Calculated properties

| compound | case | functional | closest bonding distance of adsorbate C to surface La [angstrom] | largest Δd(C-C) on adsorption [angstrom] | maximum adsorption-induced C–H bond length change [angstrom] |
|---|---|---|---|---|---|
| C₂H₄ adsorbate on a bare hexagonal La₂O₃(0001) slab | molecularly adsorbed at 0.83 per nm² | r2SCAN+rVV10 | 3.23 | 0.004 | 0.002 |